r2SCAN predicts that a freestanding 0.68-nm-thick (110)-oriented thin film of molybdenum disilicide (MoSi2) [I4/mmm, No. 139] (3 atomic layers thick, top surface covered by an ordered chlorine overlayer at 5.6 atoms nm⁻², T = 300 K, current ∥ [1-1-1]) (remark: not checked against measurements) has a ballistic conductance per unit width at E − EF = -0.2 eV of 3.66 G₀/nm, a ballistic conductance per unit width at E − EF = -0.1 eV of 4.90 G₀/nm, a ballistic conductance per unit width at E − EF = +0.1 eV of 4.46 G₀/nm and a ballistic conductance per unit width at E − EF = +0.2 eV of 3.89 G₀/nm. PBEsol gives a cluster of 2 Ru atoms on the clean β-Mo2N(001) surface (remark: the same calculation in r2SCAN+rVV10 missed its lab check; reactions weren't searched for, so a lower one may exist) a relative energy of the surface-bond-cleaving geometry versus the lowest-lying intact geometry of -1.23 eV. B2GP-PLYP-D3(BJ)//ωB97X-D3(BJ) gives the gas-phase ion-pair formation e⁻ + AlH3(NHMe2) → AlH2(NHMe2)⁺ + H⁻ + e⁻ (remark: not checked against measurements) a thermochemical threshold Eth(0 K) of 8.39 eV. rev-vdW-DF2 gives N_S substitutional impurity in free-standing monolayer SnS with a puckered honeycomb lattice (remark: such values missed their lab check) a transition level ε(+1/0) measured from the VBM of 0.01 eV, a donor ionization energy (+1/0) of 1.49 eV, an ε(+1/0) vs. vacuum of -4.78 eV, an acceptor ionization energy (0/-1) of 0.39 eV, a transition level ε(0/-1) measured down from the CBM of 1.11 eV and an ε(0/-1) vs. vacuum of -4.40 eV.